Computed values

At the MS2 level, CoMoSi (F-43m) (on the lattice of HfCoSi) shows a calculated band gap of 0.00 eV.